Computed values

Q: What does ωB97X-D3(BJ) give for the product complex for the gas-phase protonolysis reaction ScCl3 + HBr → ScBrCl2 + HCl (in the singlet electronic state)?
A: The entropy relative to the separated reactants at 298 K and 1 bar is -118.1 J/(mol K) and the Hirshfeld partial charge summed over the first reactant's atoms is 0.07 e.

Q: What does ωB97X-D3(BJ) give for the entrance-channel complex of the gas-phase Rh(CH2CHCH2)(CO) + N2H4 → Rh(CH2CHCH2)(NH2)2(CO) oxidative addition (in the singlet electronic state)?
A: The entropy relative to the separated reactants at 298 K and 1 bar is -162.1 J/(mol K) and the Hirshfeld partial charge summed over the first reactant's atoms is -0.19 e.

Task: estimate the ωB97X-D3(BJ) (ωB97X-V for some structures) result for the encounter complex for gas-phase conversion of ReCl5 and SiH2I2 into ReCl4I and SiH2ClI by ligand exchange (triplet spin state).
Answer: entropy relative to the separated reactants at 298 K and 1 bar -155.2 J/(mol K)

Task: estimate the ωB97X-D3(BJ) result for the encounter complex for gas-phase conversion of InCl3 and SiH(CH3)3 into InHCl2 and SiCl(CH3)3 by ligand exchange (in the singlet electronic state).
Answer: entropy relative to the separated reactants at 298 K and 1 bar -140.3 J/(mol K), length of the additional In-Si bond between the two reactants 3.25 Å, Mayer bond order (MBO) of the additional In–Si bond linking the reactants 0.13 and Hirshfeld partial charge summed over the first reactant's atoms -0.20 e

Task: estimate the ωB97X-D3(BJ) result for a reaction intermediate of Ru(CH2CHCH2)2 + N2H4 → Ru(CH2CHCH2)2(NH2)2 (oxidative addition, gas phase) (S = 0, new bonds formed and old bonds not yet broken).
Answer: entropy relative to the separated reactants at 298 K and 1 bar -179.7 J/(mol K) and Hirshfeld partial charge summed over the first reactant's atoms -0.35 e

Q: What does ωB97X-D3(BJ) give for an intermediate of the gas-phase ligand exchange Ni(acac)2 + SiH3N(CH3)2 → Ni(N(CH3)2)(acac) + SiH3OC(CH3)(CHC(CH3)(O)) (triplet, with both the old and the new bonds; acac: acetylacetonate) (remark: a ground state's spin is unsure)?
A: The entropy relative to the separated reactants at 298 K and 1 bar is -216.5 J/(mol K).

Task: estimate the ωB97X-D3(BJ) result for the pre-reactive complex for the protonolysis reaction AlH(CH3)Cl + HCl → AlHCl2 + CH4 in the gas phase (in the singlet electronic state).
Answer: entropy relative to the separated reactants at 298 K and 1 bar -119.8 J/(mol K) and Hirshfeld partial charge summed over the first reactant's atoms -0.21 e

Task: estimate the ωB97X-D3(BJ) result for the encounter complex for gas-phase conversion of WH3Br2 and BH3 into WH4Br and BH2Br by ligand exchange (doublet state).
Answer: entropy relative to the separated reactants at 298 K and 1 bar -147.7 J/(mol K), length of the additional W-B bond between the two reactants 2.18 Å, Mayer bond order (MBO) of the additional W–B bond linking the reactants 0.62, length of the additional W-H bond between the two reactants 2.26 Å, Mayer bond order (MBO) of the additional W–H bond linking the reactants 0.13 and length of the additional H-B bond between the two reactants 1.30 Å